Hf(N(CH3)2)2(NH2)Cp adsorbed on Hf/N-terminated HfN(100) by rev-vdW-DF2 => net adsorbate charge (Bader partitioning of the electron density) -0.83 e, ΔΦ upon adsorption (1 adsorbate per 1.54 nm²) -0.07 eV, wavenumber of the stiffest harmonic adsorbate mode 3427 cm^-1
Ru(CO) on Al/Ru-terminated RuAl(110) by rev-vdW-DF2 (remark: some starts fell apart, so it may be short-lived) => net adsorbate charge (Bader partitioning of the electron density) -1.30 e, ΔΦ upon adsorption (1 adsorbate per 1.01 nm²) 0.00 eV, wavenumber of the stiffest harmonic adsorbate mode 1437 cm^-1
InMe3 adsorbed on GaAs(110), with one OH on each top Ga and one H on each top As, coverage 0.74 per nm², intact by r²SCAN+rVV10 (remark: the surface is metastable, as it has a lower form; at best metastable, as a reacted form is lower in r2SCAN+rVV10) => Bader net charge on the adsorbed molecule or its fragments -0.05 e, E_vac(after adsorption) − E_vac(before adsorption) 0.19 eV
Al(CH3)2 adsorbed on Al/Ni-terminated NiAl(110) precovered with 3.2 PF3 per nm², 0.94 nm² cell by rev-vdW-DF2 => net adsorbate charge (Bader partitioning of the electron density) 0.56 e, work-function difference between the surface with and without the adsorbate -0.13 eV, wavenumber of the stiffest harmonic adsorbate mode 3068 cm^-1
AlH3(N(CH3)3) adsorbed on Al-terminated Al3Ti(110) precovered with 10.0 Cl per nm², 1.4 nm² cell by rev-vdW-DF2 (remark: the surface itself rearranges; an adsorbed state may be short-lived; it may split as it lands; the layer has a lower arrangement that the search missed; may include a further rebuilding of the surface) => net adsorbate charge (Bader partitioning of the electron density) -0.25 e, work-function difference between the surface with and without the adsorbate -0.85 eV, wavenumber of the stiffest harmonic adsorbate mode 3077 cm^-1
adsorbed SiH3SiH2 on tetragonal MoSi2(112) (Si termination, 4.8 Cl/nm² preadsorbed), 1.24 nm² cell by rev-vdW-DF2 (remark: the surface itself rearranges; the layer rearranges into a higher form than its reference, and a lower one may exist) => net adsorbate charge (Bader partitioning of the electron density) 0.18 e, work-function difference between the surface with and without the adsorbate -0.45 eV, wavenumber of the stiffest harmonic adsorbate mode 2181 cm^-1
HCOOH adsorbed on the Mo(110) surface precovered with 3.6 × 10^14 PF3/cm², 1.12 nm² cell by rev-vdW-DF2 => net adsorbate charge (Bader partitioning of the electron density) -0.87 e, work-function difference between the surface with and without the adsorbate -0.23 eV, wavenumber of the stiffest harmonic adsorbate mode 3410 cm^-1
AlH3(N(CH3)3) adsorbed on Ir(111) precovered with 3.1 acac per nm², 1.61 nm² cell, acac: acetylacetonate by rev-vdW-DF2 (remark: a bond is so stretched that an adsorbate may be little more than its pieces; the layer rearranges into a higher form than its reference, and a lower one may exist; an adsorbed state may be short-lived; it may split as it lands; the layer has a lower arrangement that the search missed; the search may have missed a lower arrangement of the layer) => net adsorbate charge (Bader partitioning of the electron density) 1.62 e, work-function difference between the surface with and without the adsorbate 0.00 eV, wavenumber of the stiffest harmonic adsorbate mode 3083 cm^-1
acetylacetone (enol) adsorbed on fluorinated hexagonal La2O3(0001), with 15.0 F per nm², coverage 0.83 per nm², intact by r²SCAN+rVV10 (remark: one of several forms of this termination; the surface is metastable, as it has a lower form) => Bader net charge on the adsorbed molecule or its fragments 0.06 e, E_vac(after adsorption) − E_vac(before adsorption) -1.06 eV
MoO2Cl2 adsorbed on GaN(10-10), with one F on each top Ga and one H on each top N, coverage 1.01 per nm², intact by r²SCAN+rVV10 (remark: at best metastable, as a reacted form is lower in r2SCAN+rVV10) => Bader net charge on the adsorbed molecule or its fragments 0.03 e, E_vac(after adsorption) − E_vac(before adsorption) 0.73 eV
RhCl(CO)2 adsorbed on Al/Rh-terminated RhAl(110) precovered with 5.9 CH3 per nm², 1.01 nm² cell by rev-vdW-DF2 (remark: it may split as it lands) => net adsorbate charge (Bader partitioning of the electron density) -1.10 e, work-function difference between the surface with and without the adsorbate 0.62 eV, wavenumber of the stiffest harmonic adsorbate mode 2000 cm^-1
adsorbed SiCl4 on tetragonal WSi2(112) (Si termination, 2.4 O/nm² preadsorbed), 1.24 nm² cell by rev-vdW-DF2 (remark: the layer rearranges into a lower form than its reference) => net adsorbate charge (Bader partitioning of the electron density) -0.02 e, work-function difference between the surface with and without the adsorbate -0.11 eV, wavenumber of the stiffest harmonic adsorbate mode 593 cm^-1